First-principles data

ωB97M-V//r2SCAN+rVV10 gives the reaction Co(CO)2* + 2 Cl* → Co vacancy + CoCl2(CO)2(g) at a top Co atom (originally bonded to 5 Cl) on (10-14) CoCl2 (1.49 nm² slab cell) (remark: not checked against measurements; another spin state is close in energy) an energy cost of releasing the etch product from the surface into the gas phase of 1.56 eV.
r2SCAN predicts that the C_{As}-V_{As} associate in cubic gallium arsenide (lowest-energy configuration for each charge state) (remark: the pair may not be bound) has a relaxation volume for q = -2, E_F at the VBM of -48.7 Å³, a relaxation volume in charge state -2 with the Fermi level at the conduction band minimum of -84.2 Å³, a biaxial strain coefficient of the defect formation energy ((001) plane, tensile positive), lowest value over all orientations, charge state -2, Fermi energy at the valence-band edge of 156 meV/%, a max. slope of formation energy vs. (001) biaxial tensile strain across orientational variants of the defect, q = -2, E_F = VBM of 428 meV/%, a lowest slope of formation energy vs. tensile strain among defect orientations, uniaxial stress along [110], charge -2, Fermi level at the valence band maximum of 71 meV/% and a maximum strain derivative of the defect formation energy over orientations, uniaxial tension along [110], charge state -2, Fermi level at the VBM of 218 meV/%.
r2SCAN+rVV10 gives the reaction HCl(g) → Cl(surface) + 1/2 H2(g) on rearranged form of bare C54-TiSi2(001), after adsorbing 5.1 Cl per nm² (1.57 nm² slab cell) (remark: not checked against measurements; a rebuilt layer, which a real surface needn't reach) a mean ΔE_rxn from zero up to this coverage of -1.83 eV.
LDA gives polar orthorhombic (Pca21) HfO2 with Al on 6.25% of the cation sites and compensating vacancies on 1.56% of the O sites ((111) film at -1% biaxial strain, one quasi-random Hf30Al2O63 cell, single domain, axis 1 the long one and 3 along the polarization as counted from fluorite) (remark: not checked against measurements) a piezoelectric stress coefficient e33 of -1.52 C m⁻², a piezoelectric stress coefficient e31 of -0.95 C m⁻², a piezoelectric stress coefficient e32 of -1.57 C m⁻², a piezoelectric stress coefficient e15 of -0.12 C m⁻² and a piezoelectric stress coefficient e24 of 0.88 C m⁻².
r2SCAN+rVV10//rev-vdW-DF2 gives the reaction W(N(CH3)2)* → W(CH3NCH2)* + H* on W(110) (remark: the same calculation in rev-vdW-DF2 missed its lab check) an energy barrier for the surface reaction from the adsorbed initial state of 0.69 eV.
r2SCAN predicts that β-Ga2O3 (C2/m) with F on 1.11% of the O sites (6.3×10²⁰ cm⁻³) (periodic array of neutral dopants, site beside 3 Ga (1 of them tetrahedral), at the undoped r2SCAN lattice, site symmetry m, no spin-orbit coupling) (remark: not checked against measurements; another form is close in energy, and other methods may prefer it) has a folding-corrected band slope dE/dk at the Fermi surface relative to the undoped band's of 1, a Fermi-surface spectral weight of the unfolded band of 99 %, a F band character at E_F of 0.4 % and a contribution of the replaced host atom to the band at the Fermi surface before doping of 0.6 %.
r2SCAN+rVV10 + spin-orbit coupling gives F adsorbed on free-standing single-layer 2H-WSe2 (remark: such values missed their lab check) a (+/0) level relative to the valence band maximum of -0.30 eV, a (+/0) level's depth below the conduction band minimum of 1.71 eV, a charge-state transition energy E(+1/0) on the absolute vacuum scale of -5.38 eV, a (0/-) level relative to the valence band maximum of 0.32 eV, a (0/-) level's depth below the conduction band minimum of 1.09 eV and a charge-state transition energy E(0/-1) on the absolute vacuum scale of -4.77 eV.
optB88-vdW//rev-vdW-DF2 predicts that MoCl5 adsorbed on the Mo(111) surface (remark: the same calculation in rev-vdW-DF2 missed its lab check on binding energies; some starts fell apart, so it may be short-lived) has a Gibbs adsorption energy within the harmonic approximation at 200 °C and 10 Pa of -5.40 eV, a Gibbs adsorption energy within the harmonic approximation at 300 °C and 10 Pa of -5.11 eV and a Gibbs adsorption energy within the harmonic approximation at 400 °C and 10 Pa of -4.82 eV.
HSE06 on r2SCAN geometries predicts that an In atom (bonded to 5 O; to 6 O without the defect; 3.77 Å from the defect) at an O vacancy (charge +2; the missing O was bonded to 1 In and 2 Ga; nearest metals In at 2.1 Å, Ga at 2.2 Å, Ga at 2.3 Å, Ga at 2.7 Å and Ga at 3.2 Å) in amorphous In-Ga mixed oxide with a molar In-to-Ga ratio of 1:1 (remark: such values missed their lab check, which had only other elements; a learned potential made the glass; includes a lasting rearrangement of the glass) has a ¹¹⁵In nuclear quadrupole coupling constant (C_Q) of -179 MHz.
LAK on r2SCAN geometries predicts that an O atom (bonded to 2 In, 1 Ga and 1 Zn; 2.47 Å from the defect) at interstitial H (charge -1; as H on metal; nearest metals Ga at 1.8 Å, In at 2.0 Å, Ga at 2.9 Å, In at 2.9 Å and In at 3.0 Å) in amorphous InGaZnO4 (remark: such values missed their lab check; a learned potential made the glass; usually not the lowest form at this charge) has a ¹⁷O quadrupolar coupling constant C_Q of -3.17 MHz.
r2SCAN on r2SCAN+rVV10 geometries gives a C atom (in C11H24HfN3, which has no bond to the surface; bonded to 3 H and N; 3.9 Å above the adsorbate-free surface's top heavy atom) of reacted HfCp(NMe2)3 (turned into C11H24HfN3 (with H from the slab, with no bond to the surface)) on 1 ML H(fcc)/Ru(0001) (θ = 0.99 nm⁻²) (remark: other products may be lower; the hole is probably overscreened in this small cell; a charge-transfer final state, so the main line may lie higher) a Bader charge on C in the core-hole state, including the charge of the hole of -0.76 e and a Bader electrons gained by the adsorbate upon core-hole creation (overestimates the charge transfer) of 0.46.
PBE0-D3(BJ)//ωB97X-D3(BJ) predicts that gaseous Ir(OH)2 (name: dihydroxoiridium) (remark: a ground state's spin is unsure) has a quartet–doublet electronic energy gap (E_Q − E_D) of 0.04 eV.
B2GP-PLYP-D3(BJ)//ωB97X-D3(BJ) predicts that the gas-phase ion-pair formation e⁻ + MgCl(SMe) → MgCl⁺ + SMe⁻ + e⁻ (remark: not checked against measurements) has a thermodynamic threshold (T = 0 K) of 9.14 eV.
LAK + Boltzmann transport with a constant mean free path predicts that body-centered cubic vanadium (r2SCAN-relaxed structure) (remark: the same calculation in r2SCAN missed its lab check) has an effective carrier density derived from the magnitude of the averaged Hall coefficient at 295 K of 8.86 ×10²² cm⁻³ and a Hall mobility at 295 K normalized to a 1 nm mean free path of 1.93 cm²/(V s).
HSE06 on r2SCAN+rVV10 geometries gives wurtzite Ga0.750In0.250N, 180° domain wall, (10-10) wall plane (zigzag inversion domain boundary (IDB*), single random configuration of 216 sites) (remark: not checked against measurements) a γ_DW of 260 mJ/m² and an average activation energy per unit wall area for moving a flat domain wall by one step of 517 mJ/m².
r2SCAN gives an In atom (bonded to 5 O and 1 H; to 6 O without the defect; 1.95 Å from the defect) at interstitial H (charge -1; as H on metal; nearest metals Zn at 1.9 Å, In at 1.9 Å, Ga at 2.6 Å, In at 2.8 Å and Zn at 2.8 Å) in non-crystalline In–Ga–Zn oxide with [In]:[Ga]:[Zn] = 1:3:2 (remark: not checked against measurements; a learned potential made the glass; usually not the lowest form at this charge; includes a lasting rearrangement of the glass; without the cell's charged background, about 0.2 eV higher per unit of positive charge; with the core hole its sign may differ) an initial-state ΔBE(In 1s) vs. the In mean in the defect-free film of 0.16 eV and a defect-induced initial-state shift in the In 1s binding energy of the same atom of 0.32 eV.
ωB97M-V/SMD//B3LYP-D4 with no outer waters gives the aqueous half-reaction [Ni(OH)3(H2O)3] + H⁺ + e⁻ ⇌ [Ni(OH)2(H2O)4] (remark: this method missed its lab check; the method's mean absolute error on like measurements is 0.49 V) an E° vs SHE of 1.85 V.
r2SCAN predicts that an In atom (with a share of the trapped electrons; neighbours O at 2.12, 2.15, 2.23 and 2.42 Å; nearest metal In at 2.95 Å; 1.82 Å from the defect) at an O vacancy holding one H (charge -1; as H on metal; the missing O was bonded to 2 In, 1 Ga and 1 Zn; nearest metals In at 1.5 Å, In at 1.8 Å, In at 2.6 Å, In at 2.8 Å and Ga at 3.4 Å) in amorphous In-Ga-Zn oxide (In:Ga:Zn = 2:3:1) (remark: such values missed their lab check, which had only other elements; a learned potential made the glass; metals trap two of the electrons, and in HSE06 such forms are almost never as stable as charge +1) has a ¹¹⁵In nuclear quadrupole coupling constant (C_Q) of 237 MHz and an electric-field-gradient (EFG) asymmetry η of 0.60.
a mean-field microkinetic model on r2SCAN+rVV10//rev-vdW-DF2 (worse than guessing on published processes) gives thermal ALD of rhodium on (111)-oriented rhodium by sequential exposure to Rh(C2H4)2(acetylacetonate) and (CH3)2NNH2 (doses: 10 Pa for 2 s then 100 Pa for 10 s, with 5 s purges, acac: acetylacetonate) (remark: this model missed its lab check; the model has no sink for the precursor's carbon, so any that stays limits growth; the slab's lower magnetic state isn't used; self-limited growth, with solid C favoured) a net per-cycle Rh growth at 300 °C of 1.1 atoms/nm² and a net per-cycle Rh growth at 400 °C of 2.4 atoms/nm².
ωB97M(2)//PBE0-D3(BJ) predicts that the gas-phase reaction Ag(iPr-amd) + H2O → Ag(OH) + HiPr-amd (iPr-amd: N,N'-diisopropylacetamidinato) (remark: not checked against measurements) has an enthalpy change of the reaction at 298 K of 60.2 kJ mol⁻¹.
HSE06 predicts that Fe_Pt in free-standing monolayer 1T-PtSe2 (remark: such values missed their lab check) has a (+/0) level relative to the valence band maximum of -0.13 eV, a (+/0) level's depth below the conduction band minimum of 2.11 eV, a charge-state transition energy E(+1/0) on the absolute vacuum scale of -6.26 eV, a (0/-) level relative to the valence band maximum of 1.02 eV, a (0/-) level's depth below the conduction band minimum of 0.96 eV and a charge-state transition energy E(0/-1) on the absolute vacuum scale of -5.12 eV.
r2SCAN gives the Σ7 (321)[-111] symmetric tilt grain boundary in fcc Au (0 K tensile test along the GB normal without lateral cell relaxation, 450 eV cutoff, 44-site bicrystal with a minimum width of 5.1 Å and a boundary every 12 Å) a mean lateral stress (at the highest normal stress, tension positive) of 10.8 GPa and a shear stress on the boundary plane (at the highest normal stress) of 0.0 GPa.
r2SCAN on r2SCAN+rVV10 geometries gives an O atom (bonded to C and Ti, and to Al of the surface; one of 3 alike) of intact adsorbed Ti(OMe)4 on bare, unpassivated (110) NiAl (θ = 1.08 nm⁻²) a Bader charge on O in the ground state of -1.35 e, a Bader charge on O in the core-hole state, including the charge of the hole of -0.82 e, a Bader electrons gained by the adsorbate upon core-hole creation (overestimates the charge transfer) of 0.51 and an initial-state ΔBE(O 1s) range across like atoms (max − min) of 0.47 eV.
ωB97M-V//PBE0-D3(BJ) predicts that the gas-phase reaction W(NtBu)2(NMe2)2 + H2O → W(NtBu)2(NMe2)(OH) + HNMe2 (remark: not checked against measurements; the barrier from the reactants' complex may be much higher) has a one-step activation enthalpy at 298 K relative to the separated reactants of 25.1 kJ mol⁻¹, a one-step free-energy barrier at T = 298 K and p = 1 bar, measured from the isolated reactants of 77 kJ mol⁻¹, a one-step free-energy barrier at T = 500 K and p = 1 bar, measured from the isolated reactants of 111 kJ mol⁻¹ and a one-step free-energy barrier at T = 700 K and p = 1 bar, measured from the isolated reactants of 146 kJ mol⁻¹.
B3LYP-D4/C-PCM predicts that the second transition state in the aqueous cleavage of the Al-O bond of Al(OH)2(H2O)-OSi(OH)3 (a cluster model of a silicate of Al) by HF with H3O⁺ (3 further explicit waters, etchant at 1 mol/L, its parts already together, a path on which the metal first binds the new group; at this point: 2 H transfers) has an Al-O bond distance (bond to the leaving group) of 1.917 Å and an imaginary-mode frequency ν_i (magnitude) of 739 cm⁻¹.
HSE06 predicts that the C_{O}-Ga_{Si} associate in alpha-quartz silica (space group P3221, No. 154) (charge -1, spin 1, about C1 symmetry, nucleus: O with 2 Si at 1.61 to 1.62 Å, 2.81 Å from the atom with the most spin) has an atomic p spin population ρ_p (PAW sphere) of 0.024 electrons.
r2SCAN+rVV10 predicts that one He atom in amorphous hydrogenated silicon carbonitride (a-SiCN:H) containing 39 at.% hydrogen (Si36N22C28H54 model) (lowest-energy site in one cell, centered 2.68 Å from the nearest atom of the pristine glass, shortest contact He–H 2.68 Å) (remark: not checked against measurements; the glass is a bond-switching model) has a gas insertion energy E_ins (w.r.t. the free gas, negative for binding) of -0.03 eV and a zero-point energy correction to the solution energy of 0.01 eV.
ωB97M-V//ωB97X-D3(BJ) predicts that gaseous Cu(OH)(dmap)⁻ (rearranged, anion of: (1-dimethylamino-2-propoxo)(hydroxo)copper) has a spin multiplicity of the ground state of 1.
HSE06 on r2SCAN geometries predicts that an O atom (bonded to 1 In, 1 Ga and 1 Zn; 1.55 Å from the defect) at interstitial H (charge +1; as a hydroxyl; nearest metals Ga at 2.3 Å, Zn at 2.5 Å, In at 2.7 Å, Ga at 2.7 Å and Zn at 2.8 Å) in non-crystalline In–Ga–Zn oxide with [In]:[Ga]:[Zn] = 2:1:1 (remark: such values missed their lab check; a learned potential made the glass; the sign means little, as η is near 1) has a ¹⁷O quadrupolar coupling constant C_Q of -2.43 MHz.
r2SCAN+rVV10 gives a gain peak (mostly the Ge-H stretch of GeH bonded to B, Ge and two Si) in the infrared difference spectrum (after less before, reacting groups only, field normal to the surface, 20 cm-1 line width) of the step BH3(g) → BH2* + H* (at the two atoms of one dimer (bare Ge and bare Ge)) on clean Si(001)-2×1 (2.4 nm² cell) (remark: the product may have lower forms) a ν̃_harm of 2010 cm⁻¹.
r2SCAN gives a freestanding 0.43-nm-thick (0001)-oriented thin film of tantalum nitride (space group P-6m2, No. 187) (3-atomic-layer slab with two Ta-terminated surfaces) (remark: magnetic here, unlike the bulk, perhaps spuriously; functionals differ widely on its moments) a maximum magnetic moment per atomic site of 0.13 Bohr magnetons, a lowest site magnetic moment (largest moment taken as positive) of 0.00 Bohr magnetons and a signed sum of atomic magnetic moments in the 3-atom cell of 0.26 Bohr magnetons.
ωB97M-V//PBE0-D3(BJ) gives the gas-phase reaction YF3 + H2O → YF2(OH) + HF (remark: not checked against measurements) an enthalpy change of the reaction at 298 K of 53.6 kJ mol⁻¹, a G(products) − G(reactants) at 298 K and 1 bar of 52 kJ mol⁻¹, a G(products) − G(reactants) at 500 K and 1 bar of 51 kJ mol⁻¹ and a G(products) − G(reactants) at 700 K and 1 bar of 49 kJ mol⁻¹.